Calculated properties

crystal  symmetry  method  remark  mean electron effective mass [electron masses]
rhombohedral HgMg₄SSe₄  #160  r2SCAN+rVV10  -  0.17
monoclinic InGaS₂Te  #9  r2SCAN  -  0.26
triclinic Ag₂ScGaSSe₃  #1  HISS  -  0.33
monoclinic MgCu₂GeSeTe₃  #8  r2SCAN  doubtful  0.30
Rb2AuBr  Cmcm  r2SCAN  -  0.58
monoclinic KLaTi₂O₆  #12  SCAN  doubtful  1.51
monoclinic Bi₂Se₂ICl  #8  r2SCAN+D3(BJ)-ATM  -  0.39
triclinic Ag₂CuAsO₄  #1  GAM  doubtful: the gap is so narrow that the bands may be inverted  0.98